First-principles data

r²SCAN predicts that Mo on Zr's site in amorphous ZrB2 (mean over sites) (remark: not checked against measurements; a learned potential made the glass) has a site-substitution energy against elemental bulk Mo and Zr of 1.21 eV.

r2SCAN-D4//ωB97X-D3(BJ) predicts that the gas-phase ligand exchange SiF4 + Al(CH3)2Cl → SiClF3 + Al(CH3)2F (remark: not checked against measurements) has a singlet TS enthalpy at 298 K with respect to the isolated reactants (step 1 of 2) of 13.2 kJ/mol.

r²SCAN gives Si on Ga's site next to interstitial H in wurtzite GaN (P63mc) (charge 0, atom: Si with 1 H at 1.59 Å and 4 N at 1.82 to 1.93 Å, part of the defect) a net Bader charge on Si in the ground state of 3.00 e.

r²SCAN predicts that the (Lu_Hf–C_O) defect complex in monoclinic hafnium oxide (charge +3, at a 3-fold site of O, C1 symmetry, atom: the defect's C, with 2 O and 2 Hf as neighbours) (remark: the structure may be metastable in r2SCAN) has an on-site IFC along the stiffest principal axis (rest of the lattice fixed) of 50.6 eV/Å², an on-site IFC (intermediate axis, other atoms fixed) of 41.7 eV/Å² and a smallest eigenvalue of the on-site force-constant matrix with all other atoms held fixed of 11.8 eV/Å².

LAK on r2SCAN geometries predicts that heavily fluorine-doped SnO2 (P42/mnm) with 1.04% oxygen-site substitution (5.7×10²⁰ cm⁻³) (periodic neutral impurities, r2SCAN lattice of the undoped host, spin-orbit coupling neglected) (remark: not checked against measurements) has a valence-band shift ΔE_v relative to the undoped crystal, aligned at the host cores of -0.018 eV, a fraction of spectral weight preserved at the valence band edge of 97 %, a fraction of the valence band edge state on fluorine of 0.0 %, a host-core-aligned shift of the conduction band minimum (CBM) with doping of -0.060 eV, a Bloch character retained by the conduction band edge of 99 % and a fraction of the conduction band edge state on fluorine of 0.2 %.

HSE06 on r2SCAN geometries predicts that an O atom (bonded to 1 Ga and 2 Zn; 3.59 Å from the defect) at an O vacancy (charge +2; the missing O was bonded to 2 Ga and 2 Zn; nearest metals Ga at 1.8 Å, Ga at 2.4 Å, Zn at 2.5 Å, Zn at 2.8 Å and Zn at 2.8 Å) in amorphous gallium zinc oxide with an atomic Ga:Zn ratio of 1:1 (remark: such values missed their lab check; a learned potential made the glass; includes a lasting rearrangement of the glass) has an electric quadrupole coupling constant C_Q of the O-17 nucleus of 5.71 MHz.

HSE06-D3(BJ)//r2SCAN+rVV10 gives the reaction SiMe3(NMe2) → SiMe3* + NMe2* (opening one of the surface's Si-O bonds; SiMe3(NMe2) = (dimethylamino)trimethylsilane) on a-SiO2 with a Si-CH3 coverage of 4.1 nm⁻² (A = 1.45 nm² per cell) (remark: r2SCAN+rVV10 missed its lab check on barriers; a higher saddle may lie on the way; an unconfirmed saddle; may include the release of crowding strain; one patch of a glass that a learned potential made; the slab may have a lower form) a barrier height measured from the adsorbed state of 1.61 eV and an energy of the transition state with respect to the separated reactants of 0.89 eV.

HSE06 on r2SCAN geometries gives a Ga atom (bonded to 4 O; to 5 O without the defect; 2.60 Å from the defect) at an O vacancy holding one H (charge -1; as H on metal; the missing O was bonded to 1 In and 2 Ga; nearest metals Ga at 1.5 Å, Zn at 1.6 Å, Zn at 2.3 Å, Ga at 2.5 Å and Ga at 3.0 Å) in amorphous InGaZnO4 (remark: such values missed their lab check; a learned potential made the glass; metals trap two of the electrons, and in HSE06 such forms are almost never as stable as charge +1) a nuclear quadrupole coupling constant C_Q of ⁷¹Ga of 30.0 MHz.

HSE06 gives the point defect W_Ga in monoclinic gallium oxide (at the Ga site with 6 O neighbors (average distance 2.00 Å), spin moment 2 μB in the +1 charge state and 3 μB in the 0 charge state) (remark: such energies were too low in their lab check) a vertical optical transition energy for electron ionization at q = 0 of 1.16 eV.

r²SCAN predicts that the (N_i–C_Si) defect complex in c-silicon (charge -1, Cs symmetry, local vibrational mode: the highest of 5, an asymmetric Si-N-Si stretch) has a kinetic energy distribution (KED) fraction for the N atom in the defect of 0.81, a fraction of the mode's kinetic energy on a Si atom 1.63 Å from the defect's N atom of 0.10, a fraction of the mode's kinetic energy on a Si atom 1.65 Å from the defect's N atom of 0.09 and an angle of the mode eigenvector to a ⟨111⟩ axis at the defect's nitrogen atom of 6 °.

r2SCAN (VASP) predicts that Na in an interstitial site at the intrinsic (111) stacking fault in silicon carbide (F-43m) (+1 charge state, referenced to its preferred bulk site on the energetically favored side of the polar fault) (remark: not checked against measurements; uncertain by about 0.01 eV from the potential step across the fault) has a site energy at 11.0 Å from the fault center toward the cation face, next to 4 Si and 6 C of 0.398 eV, a site energy at 13.5 Å from the fault center toward the cation face, next to 4 Si and 6 C of 0.400 eV and a site energy E_site for a position adjacent to 4 C and offset 13.5 Å from the middle of the fault toward the anion-polar face of 0.246 eV.

PBEsol (partly with r2SCAN force constants) + T-matrix and Boltzmann transport predicts that interstitial W in zinc-blende GeSi (F-43m) (ordered model, neutral) (remark: the same calculation in r2SCAN missed its lab check; from a small supercell, whose images affect the defect strongly; the real, disordered material conducts heat much less well; the force constants are rough) has a defect concentration for a 10% reduction in lattice thermal conductivity at 300 K of 1.7e+18 per cm³ and a defect concentration for a 50% reduction in lattice thermal conductivity at 300 K of 2.5e+19 per cm³.